Simulation summary

| crystal | system | method | remark | a-axis length [Å] | b-axis length [Å] | c-axis length [Å] |
|---|---|---|---|---|---|---|
| Ti-doped polar orthorhombic ZrO<sub>2</sub> (Pca2₁) with Ti on 12.5% of cation sites | (111)-oriented film at 0% biaxial strain, single Zr<sub>28</sub>Ti<sub>4</sub>O<sub>64</sub> special quasirandom structure | r2SCAN | not checked against measurements | 5.303 | 5.018 | 5.070 |